Calculated properties

compound  symmetry  case  theory  result
GaAs  #216  Te_As substitutional defect at a 30° Shockley partial with As core, Burgers vector 1/6⟨112⟩, line along ⟨110⟩, glide plane (111), core structure: glide set, with its core atoms paired along the line, one defect per 16.0 Å of line  r2SCAN  d_min(Te–X) in bulk, X = any neighboring atom, charge state +1 2.68 angstrom; Lowdin charge of Te, bulk defect in charge state +1 0.30 e
AlAs  #216  Te_As at the (110) APB, after sliding sideways from the ideal structure, charge +1  r2SCAN  shortest interatomic distance from Te at the site adjacent to the fault plane (closest site) 2.638 angstrom; Te nearest-neighbour distance far from the fault plane 2.686 angstrom
Al  #225  Al-site Te at the energy barrier top for 1/6[11-2] shear on (111)  r2SCAN  shortest interatomic distance from Te at the site adjacent to the fault plane (closest site) 2.904 angstrom; Te nearest-neighbour distance far from the fault plane 2.917 angstrom; defect relaxation volume away from the fault, in the bulk-like region 14.1 Å³